EAM (force field) gives tetragonal NiPtCu8 (P4/m, No. 83) (ε_biax = -0.8% in the (001) plane) (remark: without LO-TO splitting) an ω_max(Γ) of 289 1/cm.
MACE-MPA-0 (machine-learned potential) gives Mg2GeSiP4 (I-4) (remark: without LO-TO splitting) an ω_max(Γ) of 400 1/cm.
HSE06 gives orthorhombic Ga4AlP4Sb (Imm2, No. 44) (-3% biaxial strain parallel to (001), zero out-of-plane strain) (remark: without LO-TO splitting) an ω_max(Γ) of 481 1/cm.
PBEsol gives rhombohedral Sr2AuAl (R3m, No. 160) (remark: without LO-TO splitting) an ω_max(Γ) of 265 1/cm.